DFT results

## Na1 O8 Zn7 (Fmm2, #42), small pair separation
r2SCAN meta-GGA results
shortest Na···Na pair distance d_min: 3.246 Å

## Na2 Pb25 Se27 (Immm, #71), small pair separation
r2SCAN meta-GGA results
shortest Na···Na pair distance d_min: 4.276 Å